Simulation summary

compound & symmetry & method & result \\
\hline
intermetallic La3Au2Ga3 & Cmcm & r2SCAN & free-carrier plasma frequency 2.56 eV; Fermi-surface rms average of vF 2.89 ×10⁵ m/s; bulk resistivity × electron mean free path 23.5 ×10⁻¹⁶ Ω m²; minimum plasma frequency 1.99 eV; plasma frequency along the direction where it is highest 3.23 eV; ρ0λ along the best axis 16.3 ×10⁻¹⁶ Ω m² \\
potassium hafnium selenide (K4HfSe4) & P4_2/nmc & r²SCAN+rVV10 shifted to the HSE06 gap & threshold energy for direct absorption of 1 per micrometer 4.08 eV; theoretical blueshift of the absorption onset from the bandgap 0.39 eV; threshold energy for direct absorption of 10 per micrometer 4.21 eV; α_dir(589 nm) 0.00 per μm; ideal PCE at 0.5 μm absorber thickness (direct transitions only) 0.0 % \\
La6As2PSe3 & C2/m & r²SCAN+rVV10 & D(EF) 0.39 per eV per atom \\
Ba2Pt6GeAs & R-3m & r2SCAN & elastic constant C11 177 GPa; elastic constant C12 96.8 GPa; elastic constant C13 90.3 GPa; elastic constant C33 158 GPa; elastic constant C44 22.7 GPa; elastic constant C14 -9.3 GPa \\